Calculations on monoclinic Cs2ReBr4Cl2 in C2/m, #12 with r²SCAN+rVV10 yield an electron effective mass along the a axis of 7.3 m0 and a conduction-band effective mass along b of 15 m0.
With r²SCAN+rVV10, we obtain for triclinic C18H12N4 in P-1, #2 an E_form of 0.12 eV/atom.
With r²SCAN shifted to the HSE06 gap, we obtain for monoclinic B8O in Cm, #8 a refractive index n (λ → ∞) of 2.49, an electronic dielectric constant of 6.22, a RI at 589 nm of 2.58, a Δn (long-wavelength limit) of 0.011, a Δn(589 nm) of 0.014 and an Abbe no. of 25.
Calculations on Cu2BeSnS4 in I-42m with DFT-r2SCAN yield an elastic constant C11 of 114 GPa, an elastic constant C12 of 69.8 GPa, an elastic constant C13 of 65.1 GPa, an elastic constant C33 of 114 GPa, an elastic constant C44 of 49.5 GPa and an elastic constant C66 of 53.1 GPa.
With DFT-r2SCAN, we obtain for monoclinic PbAmF7 in P2_1, #4 a number of electrons in occupied 6s states per Pb atom of 0.8, an occupied Pb 6s band center relative to the valence band maximum of -9.25 eV, a number of electrons in occupied 6p states per Pb atom of 0.6, an occupied Pb 6p band center relative to the valence band maximum of -6.15 eV, a number of electrons in occupied 6d states per Am atom of 0.9 and an occupied Am 6d band center relative to the valence band maximum of -5.22 eV.
Calculations on trigonal TiTa2Mo6 in P-31m, #162 with DFT-r2SCAN yield a hyperbolic bandwidth of 0.00 eV and a mean imaginary part of the interband dielectric function from 800 to 2500 nm of 45.
With r²SCAN+U, we obtain for trigonal CoAs2O6 in P-31m, #162 an electron mass m* in the basal (ab) plane of 0.34 m0 and an effective mass of electrons along the crystallographic c axis of 0.44 m0.
Calculations on tetragonal Ti2MnFe in P4/mmm, #123 with DFT-r2SCAN yield a volume-normalized absorption cross section of a small nanosphere in water (400–700 nm) of 8.9 μm²/μm³ and a volume-normalized absorption cross section of a small nanosphere in water (700–1350 nm) of 5.2 μm²/μm³.